DFT results

We ran HSE06 on r²SCAN geometries on a Ga atom (bonded to 4 O; 2.85 Å from the defect) at interstitial H (charge -1; as a hydroxyl; nearest metals Zn at 2.4 Å, Zn at 2.5 Å, Ga at 2.5 Å, Ga at 2.8 Å and In at 3.2 Å) in amorphous In-Ga-Zn-O (In:Ga:Zn = 1:1:4) (remark: such values missed their lab check; a learned potential made the glass; it may ionize in a larger cell; metals trap two of the electrons, and in HSE06 such forms are almost never as stable as charge +1; includes a lasting rearrangement of the glass) and found that its quadrupole coupling C_Q of ⁷¹Ga is -13.2 MHz.